With HISS, we obtain for the neutral palladium vacancy (V_Pd) (14-fold site) in YPd4Al3 [R-3m] (supercell size: 32 atoms) a DOS within ~0.4 eV of E_F of 0.323 states/eV per atom.

With r²SCAN, we obtain for GaPSSe3 [P1] a computed largest spacing between adjacent energy levels near the Fermi level of 1.965 eV and a computed E_LUMO − E_HOMO of 1.965 eV.

With optPBE-vdW, we obtain for the (100) facet of Sr2MnTeO6 [I4/m] (film 11.2 angstroms in thickness) (remark: not the ground state; doubtful: it includes the strain energy of another functional's geometry) a surface formation energy of 0.5 J/m².

Calculations on substitutional silver on the zinc site (Ag_Zn) in Sc4Pd2NiZn [R-3m] (sublattice concentration 1/4) with MACE-MPA-0 (machine-learned potential) yield a substitutional energy of 0.2 eV.

With r²SCAN, we obtain for substitutional gallium on the boron site (Ga_B) in Pd5Cu5B2 [F-43m] (sublattice concentration 1/4) a DOS within ~0.4 eV of E_F of 0.296 states/eV per atom.

With r²SCAN, we obtain for YScSe2 [Cm] an incompressibility of 84 GPa.

Calculations on a two-dimensional (2D) nanosheet of InSbSeTe2 with EV93 (remark: doubtful) yield an EA of 4.3 eV.

Calculations on YSc5SiSe3S2 [Cm] with r²SCAN yield an E_f of -1.8 eV per atom.

Calculations on Ti4CuAl3 [R3m] with r²SCAN yield a DOS within ~0.2 eV of E_F of 0.734 states/eV per atom.

Calculations on a neutral Pt vacancy (site 3 of 4) in Y3Pt8Cu [Cm] (36-atom cell, from the pure elements) with HSE (remark: doubtful: it includes the strain energy of another functional's geometry) yield a defect formation enthalpy ΔH_f of 2.3 eV.

With r²SCAN, we obtain for a (10-11) film of ZrB2 (about 13 Å thick, with Hf for the outermost Zr) a work function of 4.3 eV.

Calculations on the (010) facet of Cr2Ag2SbS6 [C2/m] (film 16.1 angstroms in thickness) with r²SCAN yield a largest local spin magnetic moment μ_spin of 2.769 μB.

Calculations on the (101) facet of rutile-type CaCl2 (film 6.9 angstroms in thickness) with vdW-DF yield an EA of 2.2 eV.

Calculations on RbAgI2 [I-4m2] with SevenNet-0 (machine-learned potential) (remark: without LO-TO splitting) yield an ω_max(Γ) of 80 1/cm.

With PET-OMAD-S (machine-learned potential), we obtain for the neutral molybdenum vacancy (V_Mo) (site 1 of 2) in WMo2AlN4 [P3m1] (relative to the pure elements, supercell of 32 atoms) a defect formation enthalpy ΔH_f of 1.4 eV.

With GGA-PBEsol, we obtain for the neutral tungsten vacancy (V_W) (8-fold site) in TaW2Mo4 [I4mm] (supercell size: 35 atoms) a DOS within ~0.4 eV of E_F of 0.597 states/eV per atom.